Within GFN1-xTB (tight binding), trigonal AlGa2P3 (P3m1) (ε_biax = -1.2% in the (0001) plane) is found to have an elastic strain energy of 3.073 meV per atom and a mean biaxial stress (tension positive) of -1.896 GPa.
Within r²SCAN, Ge9Si (I-4m2) (+1.2% biaxial strain in the (001) plane) is found to have an elastic strain energy of 2.573 meV per atom and a mean biaxial stress (tension positive) of 1.870 GPa.
Heusler Ni2MnGe (ε_[001] = +3%, uniaxial) was studied in PET-OMat-S (machine-learned potential), where its elastic strain energy equals -0.381 meV per atom and its applied uniaxial stress (σ > 0 for tension) equals -0.321 GPa.
tetragonal Ni2B (dinickel boride) (I4/mcm) (ε_biax = +1% in the (100) plane) was studied in PET-OMAD-S (machine-learned potential), where its elastic strain energy equals 1.966 meV per atom and its mean biaxial stress (tension positive) equals 3.729 GPa.
Within PBE, Tl2BiSbTe4 (C2/m) (-0.75% uniaxial strain along [100]) is found to have an elastic strain energy of 0.201 meV per atom and an applied uniaxial stress (σ > 0 for tension) of -0.207 GPa.
rhombohedral ZnYPO (R-3m) (ε_biax = -1.6% in the (10-10) plane) was studied in PBEsol, where its elastic strain energy equals 5.758 meV per atom and its mean biaxial stress (tension positive) equals -3.580 GPa.
trigonal AgSbSeTe (P3m1) (ε_biax = +2% in the (0001) plane) was studied in PBE, where its elastic strain energy equals 4.777 meV per atom and its mean biaxial stress (tension positive) equals 1.404 GPa.
monoclinic AlGa4As3Sb2 (Cm) (ε_biax = +1.6% in the (001) plane) was studied in PBE, where its elastic strain energy equals 4.022 meV per atom and its mean biaxial stress (tension positive) equals 1.601 GPa.
Within EAM (force field), hexagonal Al5CuAg4 (P-6m2) ([11-20]–[0001] shear strain: +1.12%) (remark: doubtful: it relaxed to a cell whose proportions differ from the given one's by over 8%) is found to have an elastic strain energy of 0.139 meV per atom and a shear stress of 0.241 GPa.
monoclinic MoW3S4Se4 (Cm) (ε_biax = +0.8% in the (100) plane) was studied in SevenNet-l3i5+D3(BJ) (machine-learned potential), where its elastic strain energy equals 1.614 meV per atom and its mean biaxial stress (tension positive) equals 1.738 GPa.
Within PBE, rhombohedral BaSrTi2O6 (BST 50/50) (R3m) (-2.4% biaxial (0001) strain at constant perpendicular cell length) is found to have an elastic strain energy of 16.80 meV per atom and a mean biaxial stress (tension positive) of -8.909 GPa.
wurtzite magnesium monoxide (P6_3mc) (ε_biax = +1% in the (10-10) plane) was studied in r2SCAN+D3(BJ), where its elastic strain energy equals 0.870 meV per atom and its mean biaxial stress (tension positive) equals 1.520 GPa.
Within GFN1-xTB (tight binding), orthorhombic Sn2GeSi2 (Imm2) (ε_[100] = +1.2%, uniaxial) is found to have an elastic strain energy of 0.822 meV per atom and an applied uniaxial stress (σ > 0 for tension) of 0.790 GPa.
Within rigid-ion Morse (force field), GeSi3O8 (C2/m) (+0.5% biaxial strain in the (100) plane) is found to have an elastic strain energy of 0.784 meV per atom and a mean biaxial stress (tension positive) of 2.930 GPa.
zinc-blende cadmium monosulfide (F-43m) (ε_biax = +1.5% in the (110) plane) was studied in PET-OMat-S (machine-learned potential), where its elastic strain energy equals 3.168 meV per atom and its mean biaxial stress (tension positive) equals 1.279 GPa.
trigonal Ga3In9Se6TeS5 (P31m) (-3% biaxial (0001) strain at constant perpendicular cell length) was studied in PET-OMAD-S+D3(BJ) (machine-learned potential), where its elastic strain energy equals 15.61 meV per atom and its mean biaxial stress (tension positive) equals -3.485 GPa.
Within PET-OMat-S (machine-learned potential), hexagonal Sn2Fe3V3 (P-6m2) (under uniaxial strain of +4.5% in the [0001] direction, other dimensions fixed) is found to have an elastic strain energy of 21.61 meV per atom and an applied uniaxial stress (σ > 0 for tension) of 9.662 GPa.
Within PET-OMAD-S+D3(BJ) (machine-learned potential), monoclinic TiZrHf2S8 (P2/m) ([010]–[001] shear strain: +1.12%) is found to have an elastic strain energy of 0.165 meV per atom and a shear stress of 0.233 GPa.
hexagonal Ca4KAsO3 (P-6m2) (ε_biax = -1% in the (10-10) plane) was studied in MACE-MPA-0 (machine-learned potential), where its elastic strain energy equals 0.800 meV per atom and its mean biaxial stress (tension positive) equals -0.544 GPa.
Within LDA, monoclinic SnSiO4 (C2) (ε_biax = +3% in the (010) plane) is found to have an elastic strain energy of 1.289 meV per atom and a mean biaxial stress (tension positive) of 0.633 GPa.
rhombohedral AlSc3N4 (R-3m) (under uniaxial strain of -2.4% in the [0001] direction, other dimensions fixed) was studied in PBEsol, where its elastic strain energy equals 9.288 meV per atom and its applied uniaxial stress (σ > 0 for tension) equals -11.60 GPa.
cubic perovskite rubidium trifluorozincate (Pm-3m) ([110]–[001] shear strain: +0.75%) was studied in SevenNet-0 (machine-learned potential), where its elastic strain energy equals 0.085 meV per atom and its shear stress equals 0.247 GPa.
Within PET-OMAD-S (machine-learned potential), rhombohedral Cd2SeTe (R3m) (ε_biax = +1% in the (0001) plane) is found to have an elastic strain energy of 1.436 meV per atom and a mean biaxial stress (tension positive) of 0.739 GPa.
monoclinic In2YN3 (C2/c) (ε_biax = -1.5% in the (001) plane) was studied in PET-MAD-S 1.6 (machine-learned potential), where its elastic strain energy equals 6.631 meV per atom and its mean biaxial stress (tension positive) equals -5.538 GPa.